Simulation summary

[HSE06] monoclinic As2Se3 in #12, Li interstitial defect (remark: this charge state isn't settled): distance from the Li atom to its nearest neighbour, Se (charge -1) = 2.67 Å